Calculated properties

## Mg4Ga2AsPN8 (Pm, no. 6)
r2SCAN+D4+SOC results
electron effective mass m*: 0.28 m_e

## TiPd2 (I4/mmm, no. 139), +1% uniaxial deformation along [100]
PET-OMAD-S (machine-learned potential) results
lowest zone-centre optic mode frequency (negative when imaginary): 139.4 cm⁻¹

## WNb2Mo5 (I4/mmm, no. 139)
HSE06 results
computed electronic band gap: 0.0 eV

## Sc3Ru2Zn (P4/mmm, no. 123)
optPBE-vdW results
mean atomic volume: 17 A^3/atom